At the r2SCAN level, Mg3PdIn in C2/m shows a ΔHf of -0.37 eV/atom.

According to MACE-MPA-0 (machine-learned potential), Zr₅NbBC₄ in C2/m has a ΔHf of -0.73 eV/atom.

At the r2SCAN level, Ag₅Cu in P3̄m1 shows a ΔHf of 0.06 eV/atom.

According to optB86b-vdW, MnPdCo₆ in P6̄m2 (remark: doubtful: it includes the strain energy of another functional's geometry) has a ΔHf of 0.11 eV/atom.

At the r2SCAN level, Ba₃SrCu₂As₂O₂ in Pm shows a ΔHf of -1.59 eV/atom.

At the r2SCAN+D3(BJ) level, BaMgAg₂V₂O₈ in P3̄ shows a ΔHf of -2.36 eV/atom.

According to r2SCAN+rVV10, SrReF₆ in Fm3̄m (remark: doubtful: it includes the strain energy of another functional's geometry) has a ΔHf of -3.04 eV/atom.

At the HSE06 level, Co₆Cu in C2/m (remark: doubtful: it includes the strain energy of another functional's geometry) shows a ΔHf of -0.03 eV/atom.

At the r2SCAN+rVV10 level, Rh₄Cu₅ in I4/mmm (remark: doubtful: it includes the strain energy of another functional's geometry) shows a ΔHf of 0.07 eV/atom.

At the SevenNet-0 (machine-learned potential) level, Pb2Ti4O9Cl2 in C2/m shows a ΔHf of -2.48 eV/atom.

At the SG4 level, Ta2WMoC4 in P3m1 (remark: doubtful: it includes the strain energy of another functional's geometry) shows a ΔHf of -0.23 eV/atom.

According to PBEsol, In2AlGa5P6Sb2 in Pm has a ΔHf of -0.22 eV/atom.